First-principles data

* bare Si(001) slab with the (2×1) reconstruction, gain peak (mostly the antisymmetric Si-H stretch of SiH3 bonded to Si) in the infrared difference spectrum (after less before, reacting groups only, field normal to the surface, 20 cm-1 line width) of the step Si2H6(g) → Si2H5* + H* (at the two atoms of one dimer (bare Si and bare C)), 2.4 nm² cell: r2SCAN+rVV10 (remark: not checked against measurements; this method's intensities are noisy on Si and Ge, and weak ones by twofold or more; the product may have lower forms) IR intensity gain per cell, expressed as a single line of equal peak height 40 km/mol
* a-SiO2 surface at a coverage of 4.1 OH/nm², gain peak (mostly the O-H stretch of hydrogen-bonded OH bonded to Si; the lower in wavenumber of 2 such) in the infrared difference spectrum (after less before, reacting groups only, field normal to the surface, 20 cm-1 line width) of the step O-H* + Si(nPr)(OMe)3 → O-Si(nPr)(OMe)2* + MeOH, 1.5 nm² cell: r2SCAN+rVV10 (remark: not checked against measurements; one small patch, and a learned potential made the glass; the product may have lower forms) IR intensity gain per cell, expressed as a single line of equal peak height 72 km/mol